Simulation summary

crystal	symmetry	system	functional	result	observed
orthorhombic Ba2Ge2Te5	#33	-	r2SCAN+rVV10	net magnetic moment 0.00 μB/atom	-
tetragonal LaZnPO	#129	temperature: 300, mass of: P, mass: 74.9	Boltzmann equation in r2SCAN, with P's mass set to 74.9	share of the lattice thermal conductivity that is tunnelling between modes at 300 K by the Boltzmann equation in r2SCAN, with one element's mass changed 1.88 %; share of the heat-carrying phonons' scattering that is by four-phonon collisions at 300 K by the Boltzmann equation in r2SCAN, with one element's mass changed 7.1 %; free path beyond which half of the heat is carried at 300 K by the Boltzmann equation in r2SCAN, with one element's mass changed 18.6 nm; lattice thermal conductivity along a at 300 K by the Boltzmann equation in r2SCAN, with one element's mass changed 8.88 W/(m K); lattice thermal conductivity along b at 300 K by the Boltzmann equation in r2SCAN, with one element's mass changed 8.88 W/(m K); lattice thermal conductivity along c at 300 K by the Boltzmann equation in r2SCAN, with one element's mass changed 3.61 W/(m K)	-
orthorhombic Ti6TaRh5	#71	-	DFT (r2SCAN)	bulk modulus 197 GPa	-
InAsTe3	R3m	-	DFT (r2SCAN)	electronic permittivity by r2SCAN 15.56	-
monoclinic HfS3 (hafnium trisulfide)	#11	-	DD-r2SCANH with spin-orbit coupling	calculated band gap 2.30 eV	optical gap 1.95 eV (ZrSe3 type, diffuse reflectance spectroscopy)
Ba2LuBiO6	R-3	-	DD-r2SCANH with spin-orbit coupling	calculated band gap 4.14 eV	-
orthorhombic Cu2Al(001) surface	#63	-	DFT (r2SCAN)	surface energy 1.30 J/m2	-
rhombohedral Zn3BeS4	#160	temperature: 300	DFT-PBEsol	lattice thermal conductivity along c at 300 K by the Boltzmann equation in PBEsol 19.58 W/(m K)	-